First-principles data

wurtzite-derived Mg₂N₃Sb (space group No. 36), gap: HSE06, wavelength: 775, thickness: 500
functional: r2SCAN with independent particles and HSE06's gap
spread of the onset of absorption between polarisations: 0.32 eV
absorption coefficient at 775 nm: 0.00 per μm
limiting solar efficiency of a film 500 nm thick: 6.6 %
electronic permittivity by independent particles: 4.74
Abbe number: 13.0

orthorhombic LaOSe (space group No. 64)
functional: r2SCAN with independent particles and HSE06's gap
spread of the onset of absorption between polarisations: 1.38 eV
electronic permittivity by independent particles: 6.56
limiting solar efficiency of a film 500 nm thick: 7.7 %
absorption coefficient at 589 nm: 0.00 per μm

orthorhombic Ba₂InSbSe₅ (space group No. 36)
functional: r2SCAN+rVV10 with independent particles and HSE06's gap
spread of the onset of absorption between polarisations: 0.22 eV
electronic permittivity by independent particles: 7.81
limiting solar efficiency of a film 500 nm thick: 12.3 %
absorption coefficient at 589 nm: 0.48 per μm

monoclinic Cu₂Ga₂S₃Te (space group No. 5), gap: HSE06, wavelength: 589, thickness: 500
functional: r2SCAN+rVV10 with independent particles and HSE06's gap
spread of the onset of absorption between polarisations: 0.20 eV
absorption coefficient at 589 nm: 2.91 per μm
limiting solar efficiency of a film 500 nm thick: 23.4 %
electronic permittivity by independent particles: 7.63

monoclinic FeO (space group No. 15), gap: own, wavelength: 633, thickness: 200
functional: r2SCAN+U with independent particles and r2SCAN+U's gap
spread of the onset of absorption between polarisations: 0.31 eV
absorption coefficient at 633 nm: 0.01 per μm
limiting solar efficiency of a film 200 nm thick: 2.4 %
electronic permittivity by independent particles: 4.97
measured: FeO (rocksalt, Fm-3m): electronic permittivity 9.6 (nonstoichiometric Fe1-xO, infrared)

tetragonal Ag₂HgO₂ (space group No. 96), gap: HSE06, wavelength: 1550, thickness: 500
functional: r2SCAN with independent particles and HSE06's gap
spread of the onset of absorption between polarisations: 0.18 eV
absorption coefficient at 1550 nm: 0.00 per μm
limiting solar efficiency of a film 500 nm thick: 14.7 %
electronic permittivity by independent particles: 6.57

orthorhombic Fe₂La₂S₅ (space group No. 36), gap: own, wavelength: 589, thickness: 500
functional: r2SCAN with independent particles and r2SCAN's gap
spread of the onset of absorption between polarisations: 0.31 eV
absorption coefficient at 589 nm: 12.85 per μm
limiting solar efficiency of a film 500 nm thick: 15.8 %
electronic permittivity by independent particles: 12.84

tetragonal Ag₂CdSiTe₄ (space group No. 121)
functional: r2SCAN with independent particles and HSE06's gap
spread of the onset of absorption between polarisations: 0.25 eV
electronic permittivity by independent particles: 8.57
limiting solar efficiency of a film 500 nm thick: 29.7 %
absorption coefficient at 589 nm: 9.56 per μm